First-principles data

With PET-OMat-S (machine-learned potential), we obtain for the Sc-Cu-Ru-Ag compound Sc4CuRuAg4 (space group Cmmm, no. 65) (remark: doubtful: the cell and its end members may not have kept one structure) a Sc2RuAg2–Sc2CuAg2 mixing energy (I4/mmm endmembers as reference) of 5.646 meV per atom.